DFT results

When orthorhombic Ba4ZrSnTi2O12 in Pmm2 is calculated with PBEsol, the ΔE_mix vs. Amm2 Ba2SnTiO6 and Amm2 Ba2ZrTiO6 is -10.99 meV/atom.